Calculated properties

Within r2SCAN meta-GGA, the In–H complex (In<sub>Hf</sub>–H<sub>i</sub>) in monoclinic hafnia (net spin 1 μB at charge -1 and 0 μB at charge -2, in a metastable form at charge -1) (remark: one charge is never the lowest (negative U); the pair isn't bound at some charges; such barriers missed their lab check, and real ones can be far lower) is found to have a Marcus capture barrier (electron capture at charge -1) of 0.05 eV. Within HISS, Pt on Si's site next to interstitial Si in diamond cubic Si in Fd-3m (net spin 1 μB at charge +1 and 0 μB at charge 0) (remark: it has rearranged away from the named sites; such barriers missed their lab check, and real ones can be far lower) is found to have a Marcus capture barrier (electron capture at charge +1) of 1.96 eV and a Marcus capture barrier (hole capture at charge 0) of 0.00 eV.